DFT results

1. BaInAlTe₄ (P4/nbm): r2SCAN+rVV10 mean phonon frequency (Ba) 75 cm-1, mean phonon frequency (In) 117 cm-1, mean phonon frequency (Al) 273 cm-1, mean phonon frequency (Te) 96 cm-1
2. Sn₃TeSe₈ (R3̄m): r2SCAN+rVV10 mean phonon frequency (Sn) 125 cm-1, mean phonon frequency (Te) 119 cm-1, mean phonon frequency (Se) 134 cm-1
3. NbPt (Pmma): r2SCAN meta-GGA mean phonon frequency (Nb) 173 cm-1, mean phonon frequency (Pt) 122 cm-1
4. Sr₂FeO₃Br (P4/nmm): r2SCAN+U+rVV10 mean phonon frequency (Sr) 140 cm-1, mean phonon frequency (Fe) 267 cm-1, mean phonon frequency (O) 371 cm-1, mean phonon frequency (Br) 110 cm-1
5. Ca₂CdSb₂ (Pnma): r2SCAN+rVV10 mean phonon frequency (Ca) 151 cm-1, mean phonon frequency (Cd) 96 cm-1, mean phonon frequency (Sb) 104 cm-1
6. ZnPtIrO₆ (P3̄1c): r2SCAN meta-GGA mean phonon frequency (Zn) 138 cm-1, mean phonon frequency (Pt) 189 cm-1, mean phonon frequency (Ir) 193 cm-1, mean phonon frequency (O) 476 cm-1
7. AgInGeTe₄ (I4̄): r2SCAN+rVV10 mean phonon frequency (Ag) 78 cm-1, mean phonon frequency (In) 113 cm-1, mean phonon frequency (Ge) 180 cm-1, mean phonon frequency (Te) 103 cm-1
8. BaNiP₂O₇ (barium nickel pyrophosphate) (P1̄): r2SCAN+U mean phonon frequency (Ba) 99 cm-1, mean phonon frequency (Ni) 216 cm-1, mean phonon frequency (P) 639 cm-1, mean phonon frequency (O) 515 cm-1
9. Hg3Se2Cl2 (I213): r2SCAN+rVV10 mean phonon frequency (Hg) 69 cm-1, mean phonon frequency (Se) 158 cm-1, mean phonon frequency (Cl) 122 cm-1
10. MgNH (P6/m): r2SCAN meta-GGA mean phonon frequency (Mg) 318 cm-1, mean phonon frequency (N) 490 cm-1, mean phonon frequency (H) 1475 cm-1
11. gallosilicate sodalite Na₄Ga₃Si₃O₁₂Cl: r2SCAN meta-GGA mean phonon frequency (Na) 188 cm-1, mean phonon frequency (Ga) 259 cm-1, mean phonon frequency (Si) 595 cm-1, mean phonon frequency (O) 502 cm-1, mean phonon frequency (Cl) 129 cm-1
12. alpha-technetium trichloride: r2SCAN+rVV10 mean phonon frequency 210 cm-1, Debye temperature of the mean phonon frequency 403 K, widest phonon gap 26 cm-1, zero point energy 39.0 meV/atom, isochoric specific heat at 298 K 0.442 J/(g K)
13. Ca₂In₂S₅ (P3̄m1): r2SCAN+rVV10 mean phonon frequency (Ca) 195 cm-1, mean phonon frequency (In) 123 cm-1, mean phonon frequency (S) 231 cm-1
14. monoclinic perovskite lanthanum vanadite: r2SCAN+U mean phonon frequency (La) 126 cm-1, mean phonon frequency (V) 309 cm-1, mean phonon frequency (O) 387 cm-1
15. LiH₂PO₃ (lithium dihydrogen phosphite) (Pna2₁): r2SCAN meta-GGA mean phonon frequency (Li) 412 cm-1, mean phonon frequency (H) 1514 cm-1, mean phonon frequency (P) 571 cm-1, mean phonon frequency (O) 484 cm-1
16. SbAsP₂ (Cm): r2SCAN+rVV10 mean phonon frequency (Sb) 114 cm-1, mean phonon frequency (As) 151 cm-1, mean phonon frequency (P) 273 cm-1
17. La3Pd4Zn4 (Immm): r2SCAN meta-GGA mean phonon frequency (La) 90 cm-1, mean phonon frequency (Pd) 99 cm-1, mean phonon frequency (Zn) 131 cm-1
18. ZrSe₂ (zirconium diselenide) (P6₃mc): r2SCAN+rVV10 mean phonon frequency (Zr) 146 cm-1, mean phonon frequency (Se) 148 cm-1
19. Ca₃IrN₃ (Cmcm): r2SCAN meta-GGA mean phonon frequency (Ca) 209 cm-1, mean phonon frequency (Ir) 140 cm-1, mean phonon frequency (N) 433 cm-1
20. VO₂F (vanadium dioxyfluoride) (Cc): r2SCAN meta-GGA mean phonon frequency (V) 371 cm-1, mean phonon frequency (O) 450 cm-1, mean phonon frequency (F) 303 cm-1
21. LiCoC₄O₄ (P4̄3m): r2SCAN meta-GGA mean phonon frequency (Li) 390 cm-1, mean phonon frequency (Co) 319 cm-1, mean phonon frequency (C) 732 cm-1, mean phonon frequency (O) 433 cm-1
22. SrHfO₃ (strontium hafnate) (R3̄): r2SCAN meta-GGA mean phonon frequency (Sr) 143 cm-1, mean phonon frequency (Hf) 164 cm-1, mean phonon frequency (O) 419 cm-1
23. half-Heusler YNiSb: r2SCAN meta-GGA mean phonon frequency (Y) 162 cm-1, mean phonon frequency (Ni) 155 cm-1, mean phonon frequency (Sb) 135 cm-1
24. Cs₂NaC₆N₉ (P6₃/m): r2SCAN meta-GGA mean phonon frequency (Cs) 53 cm-1, mean phonon frequency (Na) 183 cm-1, mean phonon frequency (C) 833 cm-1, mean phonon frequency (N) 557 cm-1